{"formula": "GaN (000-1) surface, 2×2, Ga adatoms, otherwise adsorbate-free", "case": "neutral O atom on N's site, surface cell area 1.05 nm²", "xc": "r2SCAN+rVV10", "remark": "this method missed its lab check; the polar slab has an unscreened field; the reference has a trapped carrier, so it depends on that one's depth", "segregation energy from the fifth atomic layer to the top atomic layer (a threefold site) (negative if favourable) [eV]": -1.08}